[LDA] MnV3Al2B4 in Cm (remark: doubtful: it includes the strain energy of another functional's geometry): energy of mixing from Mn2AlB2 and V2AlB2 in the Cmmm structure = -15.29 meV/atom